Calculated properties

Task: estimate the ωB97X-D3(BJ) result for the gas-phase abstraction Ru(PhEt)(chd) + F → Ru(cyclo[C(CH2CH2)CHCHCHCHCH])(chd) + HF (PhEt: ethylbenzene, chd: 1,3-cyclohexadiene).
Answer: Ru Hirshfeld charge (first product) 0.32 e, new F–H bond length in the second product 0.93 Å, second-product Mayer bond order for the newly created F–H bond 0.97 and Hirshfeld charge at the F center of the second product -0.22 e